Computed values

1. TaAlSi, (0001) slab, ca. 11 Å thick: HSE06 theoretical VBM–CBM gap 0.00 eV
2. Ti6W3CoNi2 (Cmmm): PET-OMat-S (machine-learned potential) v_t (polycrystal) 2.369 km/s, elastic Debye temperature θ_D 323.3 K
3. ScMo2AlIn3 (Fmm2): MACE-MPA-0 (machine-learned potential) bulk modulus B_0 120 GPa
4. Co2Pt3Ni (P4/mmm), Au dopant on a Ni site (AuNi), 25% Au doping: LDA electronic density of states near the Fermi level (within about 0.4 eV) 1.291 states/eV per atom, near-E_F spin polarization -36.06 %, total spin magnetic moment of the cell 20.05 Bohr magnetons, largest local spin magnetic moment μ_spin 1.814 Bohr magnetons
5. Cd9Hg6Te2Se13 (Cm), distant pair: WC (remark: doubtful: it includes the strain energy of another functional's geometry) pair association energy (negative favors association) -0.118 eV
6. TaNb2C3 (P4/nmm), (100) surface, 6.3 Å film: HSE06 electronic density of states near the Fermi level (within about 0.2 eV) 0.324 states/eV per atom
7. YPd5Al2 (Fmmm), Sn dopant on an Al site (SnAl), 1-in-8 replacement: r2SCAN electronic density of states near the Fermi level (within about 0.4 eV) 0.250 states/eV per atom
8. W7Ag(100) surface (Cmmm), film 6.3 angstroms in thickness: EAM (force field) surface energy per unit area 2.69 J/m^2
9. MgZrZn2 (P4/mmm), (110) surface, 10.9 Å film: OFR2 WF 3.80 eV
10. copper aluminum diselenide(101) surface (P42/m), film 4.2 angstroms in thickness: r2SCAN avg. NN distance r_NN 2.252 Å, height difference between the highest and lowest nuclei in the film 2.767 Å, minimum distance between any two atoms 2.226 Å
11. MgCuAs, (11-20) film, about 8 Å thick (on the ordered crystal's own axes), with Zn for the outermost Mg: PBEsol (remark: doubtful: the gap is so narrow that the bands may be crossed or inverted) theoretical direct band gap 0.097 eV
12. Ca3Hg2As2P2 (Cm): LDA (remark: doubtful: it includes the strain energy of another functional's geometry) enthalpy of formation -0.76 eV per atom
13. Ga2SeSTe (Cc): HSE06 volume 27.7 Å3/atom
14. vanadium(III) chloride (P-31m), neutral vanadium vacancy defect (Va_V), supercell size: 24 atoms: LDA total spin magnetic moment of the cell 7 Bohr magnetons, largest local spin magnetic moment μ_spin 1.825 Bohr magnetons
15. Cr4TiSe8 (P-3m1), Bi dopant on a Se site (BiSe) (4-fold site), 1-in-16 replacement: r2SCAN unit-cell parameter a 7.312 Å, c-axis lattice parameter 5.960 Å, average of the 4 shortest interatomic distances from the doping site 2.906 Å, change in average atomic volume 1.249 %
16. Ba2ThCu2S5 (C2/m), Mn dopant on a Cu site (MnCu), 1-in-6 replacement: r2SCAN unit-cell parameter a 13.77 Å, unit cell dimension b 4.106 Å, c-axis lattice parameter 9.466 Å, average of the 4 shortest interatomic distances from the doping site 2.402 Å, change in average atomic volume 0.279 %
17. VIr5(010) surface (Cmmm), film 11.4 angstroms in thickness: r2SCAN electronic density of states near the Fermi level (within about 0.2 eV) 0.851 states/eV per atom
18. HgZn2SSe2 (P3m1), neutral S-on-Se antisite (SSe) (next to 1 Hg and 3 Zn), supercell size: 24 atoms: HSE06 mean outward displacement of first-shell atoms from the defect site -0.081 Å, maximum host-atom displacement 0.130 Å
19. Al5P2AsSb2(100) surface (Imm2), film 4.1 angstroms in thickness: r2SCAN surface energy per unit area 0.61 J/m^2
20. TaPtSe3Te (Cm), sheet, 2 layers: rVV10 cleavage energy 0.47 J/m^2
21. ThBrCl (P21/m): rVV10 minimum optical phonon frequency ω_min at the Γ point (imaginary modes negative) 74.52 cm-1
22. Na3LiMn2Br4Cl4 (Pm): r2SCANh magnetic moment per atom 0.71 Bohr magnetons per atom
23. Ni6SnTeSe(100) surface (I4mm), film 7.4 angstroms in thickness: r2SCAN WF 4.56 eV
24. Rb2WClI5 (I4mm): HSE06 (remark: doubtful: it includes the strain energy of another functional's geometry) enthalpy of formation -0.90 eV per atom
25. CeZn2Al2 (I4/mmm): TASK magnetic moment per atom 0.16 Bohr magnetons per atom
26. IrCo3 (P-6m2): PBEsol enthalpy of formation 0.08 eV per atom
27. moncheite (platinum ditelluride), Ge dopant on a Te site (GeTe), 1-in-18 replacement: r2SCAN substitution energy E_sub 0.39 eV
28. TlHBr2 (I4/mcm), (100) surface, 11.0 Å film: GLLB-SC theoretical direct band gap 4.972 eV
29. Sr2Pd3InSn4 (P-4m2): HSE06 electronic density of states near the Fermi level (within about 0.4 eV) 0.364 states/eV per atom
30. Pt3Ag5 (R-3m), Cu substituting for Ag (site 1 of 3), 1 in 20: PBEsol substitution energy E_sub 0.00 eV
31. vanadium tetraphosphide(001) surface (C2/m), film 19.5 angstroms in thickness: PBEsol WF 5.20 eV
32. Hf2TiS5Se, neutral S vacancy defect (VS) (site 3 of 5) in a sheet, 27-atom supercell, referenced to the pure elements: PET-OMat-S (machine-learned potential) E_f 2.57 eV